Formula; Space group; System; Method; Remark; Result; experimental value
Ge2BiSbTe5; No. 160; (0001) in-plane biaxial strain of -0.5%; rev-vdW-DF2; doubtful; lattice constant c 53.83 Å; -
In2GeSiO7; Cm; -1% biaxial strain in the (001) plane; HSE06@PBE; -; calculated smallest direct gap 4.447 eV; -
Li5NCl2; No. 166; uniaxial [1-100] strain of +0.75%; optB88-vdW; -; volume 14.0 Å³ per atom; -
IrCu5; No. 12; in the NiCu5 lattice; vdW-DF; -; density of states within about 0.2 eV of the Fermi level 0.577 states/eV per atom; -
cubic Co3O4; -; -; optB88-vdW; -; calculated smallest direct gap 0.246 eV; -
LaYHf2O7; No. 74; (100) in-plane biaxial strain of +1%; SevenNet-l3i5 (machine-learned potential); -; "energy relative to the unstrained cell 2.629 meV/atom; mean in-plane stress, positive in tension 3.047 GPa"; -
ordered Ge0.5Sn0.5O2; No. 65; +3% [010] uniaxial strain, lateral dimensions fixed; DFT-PBEsol; without LO-TO splitting; highest zone-center phonon 742 cm⁻¹; -
ordered Al0.625Ga0.375N; No. 81; (100) in-plane biaxial strain of -3.6%; DFT (r2SCAN); -; calculated band gap 3.76 eV; -
WMo2S6; No. 8; uniaxial [010] strain of -1.5%; PBE+D3(BJ); -; calculated band gap 0.82 eV; -
Li3Ag; No. 194; -; SevenNet-l3i5 (machine-learned potential); -; bulk modulus 26 GPa; -
ordered WS0.75SeTe0.25; No. 8; uniaxial [010] strain of -1.6%; DFT (LDA); -; calculated band gap 0.86 eV; -
rock-salt LiCl; No. 225; +1.6% [001] uniaxial strain, lateral dimensions fixed; DFT-PBEsol; -; "lowest optical phonon at the zone centre (negative if imaginary) 171.9 cm⁻¹; mean electronic relative permittivity 3.059; long-wavelength refractive index (mean over directions) 1.749; birefringence (extraordinary less ordinary index) 0.003"; unstrained LiCl (Fm-3m): electronic permittivity 2.75, refractive index 1.662 (at 589 nm, 298 K)
In6TeO12; R-3; -; DFT-PBEsol; -; volume 12.4 Å³ per atom; -
InGaAlSb3; No. 156; -; DFT-PBEsol; -; volume 31.6 Å³ per atom; -
HfTi3VN5; Cm; -; DFT (r2SCAN); -; density of states within about 0.2 eV of the Fermi level 0.384 states/eV per atom; -
BaSrTiPbO6; No. 25; -; DFT-PBE; -; "lattice constant a 5.778 Å; lattice constant b 5.807 Å; lattice constant c 4.380 Å; density 6.509 g/cm³; mean distance to the nearest neighbour 2.115 Å"; -